Computed values

Formula  System  Method  Remark  Result
GB diffusion of H in the Σ5 (210)[001] symmetric tilt GB of fcc Al  -  r²SCAN  this method missed its lab check  activation energy including any defect formation (along [001]) 0.26 eV; activation energy including any defect formation (along [1-20]) 0.26 eV; activation energy in the easiest direction minus the bulk's 0.05 eV; activation energy in the easiest direction minus the bulk's, plus the segregation energy -0.29 eV
interfacial diffusion of Cr at the Cu(111)/β-Si3N4(0001) coincidence interface  matched at 9:1 surface cells, rotated by 0°, Si3N4 strained by -0.3% and -0.3%  GGA-PBEsol  the same calculation in r2SCAN missed its lab check; an idealized interface  activation energy including any defect formation (along [-101]) 1.96 eV; activation energy including any defect formation (along [1-21]) 1.96 eV; activation energy in the easiest direction minus the bulk's -0.07 eV; activation energy in the easiest direction minus the bulk's, plus the segregation energy -0.64 eV
diffusion of O along the Cu(111)–α-Al2O3(0001) coincidence boundary, Al2O3 being Al-terminated  matched at 13:4 surface cells, rotated by 13.9°, Al2O3 strained by -4.2% and -4.2%  r²SCAN  this method missed its lab check; an idealized interface; the cell's two interfaces act on each other across the thin layer  activation energy including any defect formation (along [-101]) 2.02 eV; activation energy including any defect formation (along [1-21]) 2.02 eV; activation energy in the easiest direction minus the bulk's 1.42 eV; activation energy in the easiest direction minus the bulk's, plus the segregation energy -1.41 eV
grain-boundary diffusion of F along the Σ11 (113)[1-10] symmetric tilt boundary of fcc Rh  -  r²SCAN  this method missed its lab check  activation energy including any defect formation (along [1-10]) 1.52 eV; activation energy including any defect formation (along [33-2]) 2.15 eV; activation energy in the easiest direction minus the bulk's -0.94 eV; activation energy in the easiest direction minus the bulk's, plus the segregation energy -1.75 eV
C diffusion along the Σ13 (431)[-111] symmetric tilt grain boundary in fcc Cu  -  GGA-PBEsol  the same calculation in r2SCAN missed its lab check  activation energy including any defect formation (along [-111]) 0.91 eV; activation energy including any defect formation (along [2-57]) 1.18 eV; activation energy in the easiest direction minus the bulk's -0.29 eV; activation energy in the easiest direction minus the bulk's, plus the segregation energy -1.19 eV
B diffusion along the Σ5 (001) twist GB in fcc Ir  -  RPBE  the same calculation in r2SCAN missed its lab check  activation energy including any defect formation (along [-130]) 1.65 eV
O diffusion in the Σ9 symmetric tilt grain boundary of fcc Au with (114) boundary plane and [1-10] tilt axis  -  RPBE  the same calculation in r2SCAN missed its lab check  activation energy including any defect formation (along [1-10]) 0.24 eV; activation energy including any defect formation (along [22-1]) 0.69 eV; activation energy in the easiest direction minus the bulk's -0.32 eV; activation energy in the easiest direction minus the bulk's, plus the segregation energy -0.67 eV
Ir diffusing along the (10-12)[1-210] STGB of hcp Ru  -  r²SCAN  this method missed its lab check  activation energy including any defect formation (along [1-210]) 3.81 eV; activation energy including any defect formation (along [10-1-1]) 4.25 eV; activation energy in the easiest direction minus the bulk's -1.59 eV; activation energy in the easiest direction minus the bulk's, plus the segregation energy -1.55 eV